First-principles data

At the HSE06 level, N on O's site next to Y on Hf's site in monoclinic HfO2 (P21/c) (charge +3, spin 1/2, on the O site with 3 Hf at a mean 2.08 Å, about C1 symmetry, nucleus: O with 1 N at 1.36 Å and 3 Hf at 2.26 to 2.36 Å, 1.36 Å from the atom with the most spin) shows an isotropic hyperfine interaction with the oxygen-17 nucleus of -13.7 MHz, an anisotropic part b of the ¹⁷O hyperfine interaction (A∥ = a$_{iso}$ + 2b) of -21.9 MHz, a ¹⁷O C$_Q$ of -12.3 MHz, an asymmetry of the EFG tensor of 0.41, a net unpaired spin inside the atomic Voronoi polyhedron of 0.112 electrons and a s-projected spin magnetization within the atom's PAW sphere of 0.002 electrons.